First-principles data

InGaSe2 (space group P-3m1, no. 164) / r2SCAN+D3(BJ) / formation energy -0.64 eV/atom
Cd2ZnHgTe4 (space group Cm, no. 8) / SevenNet-0+D3(BJ) (machine-learned potential) / formation energy -0.30 eV/atom